Calculated properties

Calculations on MoO₃ (Cmcm) with HSE06+SOC yield a undoped Seebeck coefficient (600 K) of -658 μV/K and a undoped Seebeck coefficient (900 K) of -451 μV/K.

Calculations on Bi₃O₃S (R-3) with HSE06+SOC yield a undoped Seebeck coefficient (a, 300 K) of -19 μV/K, a undoped Seebeck coefficient (a, 600 K) of -28 μV/K, a undoped Seebeck coefficient (a, 900 K) of -28 μV/K, a undoped Seebeck coefficient (c, 300 K) of 56 μV/K, a undoped Seebeck coefficient (c, 600 K) of 72 μV/K and a undoped Seebeck coefficient (c, 900 K) of 78 μV/K.

With r2SCAN+SOC, we obtain for LaBiO2Te (I4mm) (remark: The undoped crystal's own electrons and holes change the coefficient by 10 μV/K or more up to 10¹⁸ per cm³ at 600 K and up to 10¹⁹ at 900 K, and the second set's often at heavier doping and lower temperature too. Those values hang on the gap, and on giving electrons and holes the same relaxation time. r2SCAN usually makes a gap too narrow. HSE06 gives these bands a gap of 1.01 eV) a undoped Seebeck coefficient (a, 600 K) of -146 μV/K, a undoped Seebeck coefficient (a, 900 K) of 5 μV/K, a undoped Seebeck coefficient (c, 600 K) of -713 μV/K and a undoped Seebeck coefficient (c, 900 K) of -562 μV/K.

With r2SCAN+SOC, we obtain for Ag₂BeSnTe₄ (I-42m) (remark: The undoped crystal's own electrons and holes change the coefficient by 10 μV/K or more up to 10²⁰ per cm³ at 300 K, up to 10²⁰ at 600 K and up to 10²¹ at 900 K, and the second set's often at heavier doping and lower temperature too. Those values, of which some even have their sign reversed, hang on the overlap, and on giving electrons and holes the same relaxation time. r2SCAN can close a real gap) a undoped Seebeck coefficient (300 K) of -3 μV/K, a undoped Seebeck coefficient (600 K) of -9 μV/K and a undoped Seebeck coefficient (900 K) of -10 μV/K.